DFT results

The band of the Si-H stretch of SiH2 bonded to Ge and Si (2 modes per cell) at the reacting site after the step Si2H6(g) → Si2H5* + H* (at two bonded surface atoms (bare Ge and bare Ge)) on (110)-oriented germanium with hydrogen surface termination outside the reaction site (in-plane cell area of 1.4 nm²) was studied in rev-vdW-DF2 (remark: the product may have lower forms), where its mean bond distance of the stretching bonds equals 1.503 Å.

β-phase Ga$_{2}$O$_{3}$ (C2/m) doped on Ga sites to Sn/(Sn + Ga) = 2.5 at.% (9.5×10²⁰ Sn atoms/cm³) (r2SCAN cell dimensions of the dopant-free crystal, periodic neutral dopants on 6-coordinate sites with O ligands, spin-orbit effects excluded) was studied in HSE06 on r2SCAN geometries (remark: not checked against measurements), where its E$_{F}$ − E$_{C}$ equals 1.055 eV.

the unimolecular decomposition BeF$_{2}$⁻ → F + BeF⁻ in vacuum was studied in ωB97M-V//ωB97X-D3(BJ) (remark: not checked against measurements; the ion is at best metastable), where its reaction energy for dissociation at 0 K equals 5.97 eV.

the gas-phase reaction CH2CHOH → C2H2 + H2O was studied in rev-vdW-DF2//PBE0-D3(BJ) (remark: the same calculation in ωB97M-V missed its lab check on main-group barriers), where its ΔH‡(298 K), single step equals 308.9 kJ mol⁻¹.